Calculated properties

## ThSbTe (P4/nmm)
DFT-r2SCAN results
magnetic moment: 0.00 Bohr magnetons per atom

## (110) Tl4Nb4O13 surface (F-43m)
r2SCAN+rVV10 results
specific surface energy: 0.93 J/m²